First-principles data

α-cristobalite SiO2(101) with 4.9 single silanols per nm², reaction O-Sn(NMe2)3* + H2O → O-Sn(NMe2)2(OH)* + HNMe2 (co-reactant's ligand exchange; following O-H* + Sn(NMe2)4 → O-Sn(NMe2)3* + HNMe2; the grafted Sn is bonded to one O of the surface), 1.63 nm² cell / rev-vdW-DF2//r2SCAN+rVV10 (remark: not checked against measurements) / E_ads of the unreacted molecule (negative = bound) -0.72 eV / reaction energy after desorption of the gaseous product, relative to the separated reactants -0.05 eV / reaction energy at the most stable site found, from separated reactants to separated products -0.25 eV / E(adsorbed products) − E(separated reactants), before desorption -0.73 eV / E_des of the gaseous product 0.68 eV